Task: estimate the r2SCAN result for Na2Ag2Sn (space group Fdd2, #43).
Answer: average volume per atom 25.2 Å³/atom